Within r2SCAN with HSE06 band edges, an oxygen dopant on a phosphorus site (O_{P}) in CdGaPS (space group R3m, rhombohedral) (in the growth environment that most promotes this defect) is found to have a midgap formation energy of 1.96 eV.
Within r2SCAN with HSE06 band edges, an indium vacancy (V_{In}) in AgCuIn₂S₄ (space group I4̄2m, tetragonal) (in the growth environment that most promotes this defect) is found to have an energy of formation for net charge +3 with the electron chemical potential at the VBM of 2.74 eV, an energy of formation for net charge +2 with the electron chemical potential at the VBM of 2.63 eV, an energy of formation for net charge +1 with the electron chemical potential at the VBM of 2.73 eV, an energy of formation for net charge 0 with the electron chemical potential at the VBM of 3.03 eV, an energy of formation for net charge -1 with the electron chemical potential at the VBM of 3.05 eV and an energy of formation for net charge -3 with the electron chemical potential at the VBM of 4.87 eV.
The (01-12) surface of Ca4PtO6 (space group R-3c) (ending in half a plane of Ca over O, O, Ca and PtO) was studied in r²SCAN, where its computed surface electronic gap equals 1.64 eV.
The (111) surface of Heusler Ru2MnGa (space group Fm-3m) (ending in half a plane of Ga over Ru) was studied in r²SCAN, where its specific surface energy equals 3.01 J/m².